FeSi-type RhSn
functional: r2SCAN meta-GGA
plasma frequency: 1.9 eV
root mean square electron velocity on the Fermi surface: 0.32 ×10⁶ m/s
N(EF) for both spins: 0.23 per eV per atom
electron–phonon coupling constant λ: 0.15
electron-phonon coupling parameter for transport: 0.15
λtr-weighted median phonon energy: 14 meV

DyNi4B (space group P6/mmm)
functional: r2SCAN meta-GGA
plasma energy ħω_p along a: 2.9 eV
Drude plasma energy ħω_p in the c direction: 4.9 eV

Ti3GeN (space group Cmcm)
functional: r2SCAN meta-GGA
plasma frequency: 3.3 eV
root mean square electron velocity on the Fermi surface: 0.34 ×10⁶ m/s
N(EF) for both spins: 0.46 per eV per atom
electron–phonon coupling constant λ: 0.33
electron-phonon coupling parameter for transport: 0.32
λtr-weighted median phonon energy: 30 meV

CaZnSi (space group P63/mmc)
functional: r2SCAN meta-GGA
plasma frequency: 1.5 eV
root mean square electron velocity on the Fermi surface: 0.34 ×10⁶ m/s
ħω_ln: 17 meV
root-mean-square phonon energy ħω_2 weighted by electron–phonon coupling: 22 meV
Eliashberg function moment 2∫ω α²F(ω) dω: 66 meV²
median phonon energy weighted by α²F(ω)/ω: 20 meV

Sc2O (space group I41/amd)
functional: r2SCAN meta-GGA
plasma energy ħω_p along a: 2.3 eV
Drude plasma energy ħω_p in the c direction: 3.1 eV

BaMg4In8 (space group I4/mmm)
functional: r2SCAN meta-GGA
plasma frequency: 5.9 eV
root mean square electron velocity on the Fermi surface: 0.95 ×10⁶ m/s
N(EF) for both spins: 0.38 per eV per atom
electron–phonon coupling constant λ: 0.59
electron-phonon coupling parameter for transport: 0.56
λtr-weighted median phonon energy: 7.3 meV

SrMg (space group Pm-3m)
functional: r2SCAN meta-GGA
plasma frequency: 4.7 eV
root mean square electron velocity on the Fermi surface: 0.60 ×10⁶ m/s
ħω_ln: 11 meV
root-mean-square phonon energy ħω_2 weighted by electron–phonon coupling: 14 meV
Eliashberg function moment 2∫ω α²F(ω) dω: 61 meV²
median phonon energy weighted by α²F(ω)/ω: 15 meV

NbB2 (space group I41/amd)
functional: r2SCAN meta-GGA
plasma frequency: 8.2 eV
root mean square electron velocity on the Fermi surface: 0.85 ×10⁶ m/s
ħω_ln: 35 meV
root-mean-square phonon energy ħω_2 weighted by electron–phonon coupling: 47 meV
Eliashberg function moment 2∫ω α²F(ω) dω: 1500 meV²
median phonon energy weighted by α²F(ω)/ω: 26 meV

TiNb4Mn5 (space group P4/mmm)
functional: r2SCAN meta-GGA
plasma energy ħω_p along a: 4.9 eV
Drude plasma energy ħω_p in the c direction: 4.4 eV

ZrAl4C4 (space group P-3m1)
functional: r2SCAN meta-GGA
plasma frequency: 1.8 eV
root mean square electron velocity on the Fermi surface: 0.36 ×10⁶ m/s
ħω_ln: 37 meV
root-mean-square phonon energy ħω_2 weighted by electron–phonon coupling: 49 meV
Eliashberg function moment 2∫ω α²F(ω) dω: 540 meV²
median phonon energy weighted by α²F(ω)/ω: 44 meV

Pd5Si2 (space group C2/c)
functional: r2SCAN meta-GGA
plasma frequency: 3.9 eV
root mean square electron velocity on the Fermi surface: 0.52 ×10⁶ m/s
N(EF) for both spins: 0.31 per eV per atom
electron–phonon coupling constant λ: 0.38
electron-phonon coupling parameter for transport: 0.37
λtr-weighted median phonon energy: 9.1 meV

HfZr2N (space group Cmc21)
functional: PBEsol+SOC
plasma energy ħω_p along a: 3.2 eV
plasma frequency along the b axis: 1.7 eV
Drude plasma energy ħω_p in the c direction: 2.8 eV